Simulation summary

MS0 run on monoclinic Sr₂LaTaO₆ [C2/m, no. 12] finished: formation enthalpy = -3.27 eV atom⁻¹